Calculated properties

OsPt$_7$BeSi$_3$ in R3m, rhombohedral by DFT-r2SCAN → volume per atom 14.9 Å^3/atom
Sn2SbTe in R-3m by DFT-r2SCAN → volume per atom 30.3 Å^3/atom